Computed values

HSE06 hybrid DFT gives NiZnSn2O6 (space group R3) a net magnetic moment μ of 0.20 μ_B/atom. TM predicts that MgRu2Al3 (space group P4/mmm) (remark: doubtful: it includes the strain energy of another functional's geometry) has a formation energy of -0.50 eV per atom. rev-vdW-DF2 predicts that RhY₂Si (space group Amm2, #38) has a theoretical band-gap energy of 0.00 eV. SevenNet-l3i5 (machine-learned potential) gives ScFe₂MoN (space group P4/mmm, #123) (remark: not the ground state) a Voigt–Reuss–Hill shear modulus of 46.20 GPa, a polycrystalline Young's modulus (Hill) of 127.3 GPa, an elastic stiffness constant C11 of 274.9 GPa, an elastic stiffness constant C12 of 153.6 GPa, an elastic stiffness constant C13 of 108.2 GPa and an elastic stiffness constant C33 of 279.7 GPa.